InGeSe3 (space group P-31m), (10-13) facet, Se-terminated, with Se, Ge (out of GeSe), Se (out of GeSe), In, Se and Se beneath by r²SCAN+rVV10 → tensile surface stress averaged over directions 0.2 N/m
Mg2HgZnSe4 (space group I-42m), (102) facet, Mg2HgZnSe4-terminated, with Mg2HgZnSe4 beneath, from the bulk band edges by HSE06 hybrid DFT → electron affinity 4.3 eV
ScTi2Ga4 (space group I4/mmm), (110) facet, Ga-terminated, with 2 Ti beneath and, on the other side, ScGa2-terminated, with Ga beneath by r2SCAN meta-GGA → mean surface energy 1.61 J/m², mean tensile surface stress averaged over directions 2.1 N/m
V4O9 (space group Pnma) by r2SCAN meta-GGA → nearest neighbours (V–O) 1.58 Å
Cd8Te7Se (space group F-43m), Se on Cd's site, site 16e at 0.13 0.13 0.13 by r²SCAN+rVV10 with HSE06 band edges (remark: further charges may be stable) → unpaired electrons (charge +2) 0.00, unpaired electrons (charge +1) 1, unpaired electrons (charge 0) 0.00
KSi2P3 (space group C2/c), germanium replacing phosphorus (GeP), 8f position, fractional coordinates 0.13, 0.19, 0.32, synthesis conditions most favouring the defect by r²SCAN with HSE06 band edges → formation energy with Fermi level in mid gap 1.18 eV
ordered GeSe0.2S0.8 (space group C2/m), (40-1) facet, terminated by S (out of SeS4), with 3 Ge (out of 5 Ge) and SeS4 beneath and, on the other side, terminated by 2 Ge (out of 5 Ge), with SeS3 (out of SeS4) and 5 Ge beneath by r2SCAN meta-GGA → mean surface energy 0.28 J/m², mean tensile surface stress averaged over directions 0.4 N/m
In0.933Bi0.067N (space group P63mc), random alloy by r2SCAN meta-GGA → formation energy 0.0 eV per atom
B20 OsSi, (111) facet, terminated by a half-occupied layer of Os, with Si beneath, from the bulk band edges by r2SCAN meta-GGA → ionization potential 5.2 eV
PdP3 (space group Im-3), (211) facet, terminated by 2 Pd, with P beneath by r2SCAN meta-GGA → work function 4.6 eV
K3Ag3As2 (space group R-3m), native potassium interstitial (K_i), defect formation energy minimized over growth conditions by r²SCAN+rVV10 with HSE06 band edges → formation energy with Fermi level at valence band top (charge +1) 0.71 eV, formation energy with Fermi level at valence band top (charge 0) 2.32 eV
alpha-Al2O3 (space group R-3c), neutral oxygen vacancy (VO), O-rich conditions by r2SCAN meta-GGA → unrelaxed formation energy 7.54 eV, change of net moment 0.0 μB
Sr3NF3 (space group Pm-3m), (100) facet, Sr2NF-terminated, with SrF2 beneath, from the bulk band edges by r2SCAN meta-GGA → electron affinity 0.7 eV
HgIn4As4Se (space group R3m), Mg on In's site, site 3a at 0 0 0.6, in the growth that favours it most by r²SCAN+rVV10 with HSE06 band edges → formation energy with Fermi level at valence band top (charge 0) 1.54 eV, formation energy with Fermi level at valence band top (charge -1) 1.57 eV
ScSiSe3 (space group R-3), interstitial H by HSE06 hybrid DFT → transition level above valence band (+1/-1) 1.36 eV, transition level below conduction band (+1/-1) 0.67 eV
bixbyite Y2O3, vacancy–hydrogen complex (V_Y–H_i) by PBE0 (remark: the host may rearrange around v_Y–H_i(+1)) → binding energy (positive if they attract) (v_Y(0) + H_i(+1) → v_Y–H_i(+1)) 1.17 eV